DFT results

SiCO glass without hydrogen (carbon content 9 at.%, represented by Si₄₂C₁₀O₆₄), reaction Si-O + CH3OH → Si-OCH3 + H-O of one molecule with one Si-O bond, scissile bond 1.68 Å, one site picked for low product energy, Si reaction center bound to 3 O and 1 C, departing O bound to 2 Si at 125° from the scissile bond by r2SCAN on r2SCAN+rVV10 geometries (remark: the same calculation in r2SCAN+rVV10 missed its lab check on reaction energies; the glass is a bond-switching model) => overall reaction energy from the free gas molecule and guest-free glass to the product (negative if downhill) -1.44 eV
polar Pca2₁ HfO₂ containing Y on 6.25% of cation sites together with compensating O-site vacancies on 1.56% of O sites, epitaxially strained to the (111) plane of the polar phase at 0% biaxial strain, in its own lowest-energy orientation, single Hf₃₀Y₂O₆₃ SQS by HSE06 on r2SCAN+rVV10 geometries (remark: not checked against measurements) => HOMO offset relative to the polar Pca2_1 film, with levels aligned at the anions 0.00 eV, conduction band minimum relative to that of the polar Pca21 film (aligned at the anions) 0.00 eV
Br-modified a-InGaZnO₄ (O → 2 Br, 0.9 per nm²), initially bare, recoil ejection of ZnBr from the surface, E_kick = 12.58 eV away from the surface along its normal, on ZnBr as a whole incl. bridging ligands, single run, 2 Zn-O, 1 Zn-Br and 1 Br-Zn anchoring bonds, Zn 1.53 Å below the topmost atom, 1.16 nm² cell, 0 K by r2SCAN molecular dynamics (remark: a learned potential made the glass) => magnetization integrated over the atomic spheres of the ZnBr at 14.11 fs 0.00 μ_B, magnetization integrated over the atomic spheres of the ZnBr at 25.51 fs 0.00 μ_B, magnetization integrated over the atomic spheres of the ZnBr at 39.84 fs 0.00 μ_B, magnetization integrated over the atomic spheres of the ZnBr at 55.27 fs 0.00 μ_B, magnetization integrated over the atomic spheres of the ZnBr at 71.54 fs 0.00 μ_B, magnetization integrated over the atomic spheres of the ZnBr at 88.47 fs 0.00 μ_B
amorphous indium-gallium oxide (2:1 In:Ga), O atom (of a hydroxyl; neighbours In at 2.15 Å (which has 6 O), In at 2.16 Å (6 O); H at 0.969 Å; 0.97 Å from the defect) at interstitial H (charge +1; as a hydroxyl; nearest metals In at 2.5 Å, In at 2.6 Å, In at 2.8 Å, Ga at 2.9 Å and In at 3.0 Å) by LAK ΔSCF on r2SCAN geometries (remark: a learned potential made the glass; includes a lasting rearrangement of the glass; without the cell's charged background, about 0.2 eV higher per unit of positive charge) => O 1s XPS binding energy shift vs. the mean over O atoms in the defect-free film 1.71 eV
second intermediate in the aqueous cleavage of the Ge-Ge bond of Ge(GeH3)(OH)2-GeH3 (a cluster model of germanium) by F⁻, 1 further explicit water, etchant at 1 mol/L, associative path; at this point: with the bond broken and a new group on the center by B3LYP-D4/C-PCM => r(Ge–Ge_leaving) 4.003 Å, interatomic distance between Ge and F in the new bond 1.790 Å, angle of the new bond relative to the bond to the leaving group 154 deg
c-silicon, Fᵢ–Ge_Si complex, total magnetic moment 1 μB for q = 0 and 0 μB for q = -1, metastable configuration at q = 0 by hybrid DFT (HSE06) (remark: one charge is never the lowest (negative U); the pair isn't bound at some charges; such values missed their lab check) => effective vibrational energy ħΩ of the charge 0 state along the 0/-1 configuration coordinate 27 meV, lattice relaxation energy in charge state -1, starting from the relaxed structure of charge state 0 0.21 eV, Huang–Rhys factor on the q = -1 potential energy surface, starting from the q = 0 structure 6.6, effective vibrational energy ħΩ of the charge -1 state along the 0/-1 configuration coordinate 32 meV, emission linewidth at 0 K for electron capture by the 0 charge state 0.20 eV
the reaction cyclo[C(O)CH2CH2CCHCH2CH2CH]* → cyclo[C(O)CCH2CH2CHCCH2CH2]* + H* on Pt(111) by optB88-vdW//rev-vdW-DF2 (remark: the same calculation in rev-vdW-DF2 missed its lab check) => activation barrier relative to the adsorbed reactant 0.64 eV
decomposition of surface-bound HCHO to surface-bound CH₂ and O on Ir(111) with 7.8 coadsorbed CO per nm², slab cell with a surface area of 1.03 nm² by harmonic transition-state theory on RPBE//rev-vdW-DF2 (remark: the layer rearranges into a higher form than its reference, and a lower one may exist; the reactant is unbound in this method, so this means little) => 200 °C forward rate constant, log10(k/s⁻¹) 0.7, 300 °C forward rate constant, log10(k/s⁻¹) 2.8, 400 °C forward rate constant, log10(k/s⁻¹) 4.3